{"formula": "NaCl-type CsBr", "case": "(001) surface, 7.2 Å thin film", "xc": "DFT-LDA", "valence band maximum below the vacuum level [eV]": 5.66, "experiment": "CsBr (Pm-3m): ionisation energy 7.29 eV (photoelectric threshold)"}
{"formula": "Y₃In₃Ga₂N₈", "sg": "Cm", "xc": "SevenNet-0+D3(BJ) (machine-learned potential)", "max. Γ phonon freq. (computed cell) [cm-1]": 551.9}
{"formula": "In5P3As2", "sg": "R3m", "case": "(11-20) surface, 8.6 Å film", "xc": "r2SCAN meta-GGA", "E_vac − E_CBM [eV]": 4.00}
{"formula": "wolframite InTaO₄", "case": "neutral Ta on the In site, relative to the pure elements, supercell of 24 atoms", "xc": "DFT (PBE)", "remark": "doubtful: it includes the strain energy of another functional's geometry", "formation energy E_f [eV]": -0.96}
{"formula": "Ag₃CuAu₂In₂", "sg": "Pmm2", "xc": "PET-OMat-S (machine-learned potential)", "Voigt–Reuss–Hill shear modulus [GPa]": 11.30, "VRH-averaged elastic modulus E [GPa]": 32.12, "max. Γ phonon freq. (computed cell) [cm-1]": 170.2, "energy relative to the composition-weighted average of Ag₃Cu₃In₂ and Ag₃Au₃In₂ in their Pmm2 forms [meV/atom]": -7.357, "Hill-averaged Poisson ratio": 0.422, "speed of sound (longitudinal, polycrystalline) [km/s]": 2.743}
{"formula": "Sc4Ir7Si6", "sg": "Im-3m", "case": "neutral Ir vacancy (6-fold site), 34-atom cell, from the pure elements", "xc": "DFT (PBE)", "formation energy E_f [eV]": 5.33}
{"formula": "lautite (CuAsS)", "case": "(010) surface, 7.7 Å thin film", "xc": "r2SCAN meta-GGA", "electronic density of states near the Fermi level (within about 0.2 eV) [states/eV per atom]": 0.297}
{"formula": "ScVAl2", "sg": "Pmmm", "xc": "DFT (PBE)", "electronic density of states near the Fermi level (within about 0.2 eV) [states/eV per atom]": 0.820, "mean magnitude of the group velocity on the Fermi surface [10⁵ m/s]": 2.772}
{"formula": "RbBa₂PCl₂", "sg": "P6̄m2", "case": "(112̄0) surface, 8.9 Å thin film", "xc": "r2SCAN meta-GGA", "remark": "doubtful: it includes the strain energy of another functional's geometry", "surface energy per unit area [J m-2]": 0.45}
{"formula": "W₂MoSi₆", "sg": "C222", "case": "Mo-site Mn, substitution level 1/4", "xc": "DFT (PBEsol)", "substitution energy [eV]": 0.98}
{"formula": "Hg₂SSe", "sg": "P3m1", "case": "(112̄0) surface, 6.4 Å thin film", "xc": "DFT-LDA", "valence band maximum below the vacuum level [eV]": 5.88}
{"formula": "ZrNiSi₂", "sg": "Pmn2₁", "case": "(100) surface, 3.8 Å thin film", "xc": "DFT (PBE)", "calculated electronic band gap [eV]": 0.00}
{"formula": "InSb", "case": "(10-10) film, roughly 12 angstroms thick", "xc": "r2SCAN meta-GGA", "E_vac − E_CBM [eV]": 3.88}
{"formula": "Al₂CO", "sg": "P6̄m2", "case": "(112̄0) surface, 8.6 Å thin film", "xc": "DFT (PBEsol)", "valence band maximum below the vacuum level [eV]": 5.18}
{"formula": "B1 PbTe", "case": "(110) surface, 9.2 Å thin film", "xc": "vdW-DF2", "calculated electronic band gap [eV]": 0.82, "experiment": "bulk PbTe (Fm-3m): band gap 0.29 eV (bulk)"}
{"formula": "In₂PAs", "sg": "Pmn2₁", "xc": "PET-OMat-S (machine-learned potential)", "Voigt–Reuss–Hill shear modulus [GPa]": 28.26, "VRH-averaged elastic modulus E [GPa]": 71.89}
{"formula": "Pt₄AlGa₇", "sg": "P4̄3m", "case": "Ga-site Zn (site 2 of 3), substitution level 1/28", "xc": "DFT (PBEsol)", "remark": "doubtful", "substitution energy [eV]": 0.40}
{"formula": "ScVB2", "sg": "P21/m", "case": "(010) surface, 6.1 Å film", "xc": "PET-OMat-S (machine-learned potential)", "surface energy per unit area [J m-2]": 2.52}
{"formula": "LiInO2", "sg": "P4/nmm", "case": "neutral In vacancy, under +1.5% of biaxial strain in the (001) plane (on the ordered crystal's own axes), 32-atom cell, from the pure elements", "xc": "MACE-MPA-0+D3(BJ) (machine-learned potential)", "formation energy E_f [eV]": 6.00}
{"formula": "rock salt NbC", "sg": "Fm3̄m", "xc": "DFT (PBEsol)", "a-axis lattice constant [Å]": 4.447, "experiment": "a = 4.47 Å (fcc, 298 K)"}
{"formula": "Cd3Ga2SnO8", "sg": "Cm", "case": "N substituting for O (site 4 of 8), 6.25% N", "xc": "DFT (PBE)", "total spin magnetic moment of the cell [μB]": 1, "max. atomic spin moment ms [μB]": 0.219}
{"formula": "alpha-Sn", "sg": "Fd3̄m", "case": "(111) surface, 11.3 Å film with H-terminated surfaces", "xc": "PW91", "calculated electronic band gap [eV]": 0.00, "experiment": "bulk Sn (α, Fd-3m): band gap 0.0 eV (300 K)"}
{"formula": "NaFeAs", "sg": "P4/nmm", "case": "(100) surface, 9.8 Å film", "xc": "DFT-LDA", "remark": "doubtful: it includes the strain energy of another functional's geometry", "surface energy per unit area [J m-2]": 1.25}
{"formula": "CrI₃", "case": "sheet", "xc": "SevenNet-l3i5 (machine-learned potential)", "formation energy from the elements [eV atom⁻¹]": -0.54}